{"compound": "H-type lanthanum pyrosilicate", "space_group": "P1̄, No. 2", "system": "O-site vacancy, 2i site at (0.06, 0.98, 0.15)", "method": "r²SCAN with HSE06 band edges", "remark": "further charges may be stable", "(2+/1+) thermodynamic transition level above the valence band edge [eV]": 2.61, "(2+/1+) thermodynamic transition level below the conduction band edge [eV]": 4.23, "(1+/0) thermodynamic transition level above the valence band edge [eV]": 3.39, "donor ionization energy (1+/0) [eV]": 3.45, "acceptor ionization energy (0/1−) [eV]": 5.92, "(0/1−) thermodynamic transition level below the conduction band edge [eV]": 0.92}
{"compound": "lutetium aluminum oxide (Lu₃AlO₆)", "space_group": "Cmc2₁, No. 36", "system": "O-site F, Wyckoff site 8b, x = 0.16, y = 0.02, z = 0.27", "method": "r²SCAN with HSE06 band edges", "remark": "further charges may be stable", "unpaired-spin count for q = +1": 0.00, "unpaired-spin count for q = 0": 1}